First-principles data

Compound & Symmetry & Functional & Calculated least direct gap [eV] \\
\hline
Cs2FeCl4 & I4/mmm & DFT-HSE06 & 4.08 \\
Sr$_2$SeO$_4$F$_2$ & C2/c & DFT-r2SCAN & 5.16 \\